Calculated properties

formula & symmetry & system & method & remark & work function [eV] \\
\hline
ScMg₄Se₅(001) slab & #139 & film thickness 13.7 Å & rev-vdW-DF2 & - & 3.5 \\
La2AuAl6Ge4 & R-3m & (10-11) surface, 3.7 Å film & r2SCAN & - & 4.2 \\
GaNi₂V(100) slab & #139 & film thickness 7.8 Å & HSEsol & - & 4.7 \\
InCuAuPt(100) slab & #119 & film thickness 4.0 Å & HSE06 & doubtful & 4.4 \\
RuNb₃ & - & (010) film, thickness ≈ 9 Å, indexed as {110} in the underlying cubic cell, V substituted for the outermost Nb & PBEsol & - & 4.4 \\
EuHgPb & P63mc & (10-10) surface, 8.6 Å film & HSE06 & - & 4.1 \\
Nb₂Ti₄CN₅(100) slab & #12 & film thickness 13.6 Å & r2SCAN & - & 3.2 \\
Cu₅Pt₄(001) slab & #139 & film thickness 7.6 Å & PBEsol & - & 5.3 \\
Rh₂V₃Ta₃(101̄0) slab & #155 & film thickness 6.0 Å & r2SCAN & - & 4.1 \\
Zn₆Ni₅Ir(010) slab & #65 & film thickness 12.2 Å & r2SCAN & - & 4.8 \\
U₂SbN₂(100) slab & #139 & film thickness 5.7 Å & PBEsol & - & 3.0 \\
Th2Ge & - & (101) film, about 12 Å thick, with Ga for the outermost Ge & PBEsol & - & 3.2 \\
Ag₃Y₃Si₂Ge(101̄0) slab & #189 & film thickness 18.1 Å & vdW-DF & - & 2.5 \\
NiCo₂Mo₃Si₃(112̄0) slab & #156 & film thickness 3.8 Å & r2SCAN & - & 4.4 \\
Sc₃SiSe(001) slab & #11 & film thickness 15.1 Å & mBEEF & - & 3.2 \\
AlCa₂F₈(100) slab & #12 & film thickness 4.4 Å & LDA & - & 6.9 \\